{"compound": "wurtzite GaN", "space_group": "P63mc", "system": "B on Ga's site next to Zn on Ga's site, charge 0, spin 1/2, about C1 symmetry, nucleus: Zn with 4 N at 2.01 to 2.14 Å, part of the defect, 3.83 Å from the atom with the most spin", "method": "HSE06", "remark": "the isotropic part lacks core polarization", "principal component of A(⁶⁷Zn) with the smallest absolute value [MHz]": -0.18, "principal component of A(⁶⁷Zn) with the second-largest absolute value [MHz]": -0.38, "⁶⁷Zn A-tensor principal value (largest by magnitude) [MHz]": -0.46}